Simulation summary

With PET-MAD-S 1.6 (machine-learned potential), we obtain for In4P3N (P-43m) a transverse sound velocity v_t of the polycrystalline aggregate of 2.396 km/s and a θ_D from the mean sound velocity of 282.2 K.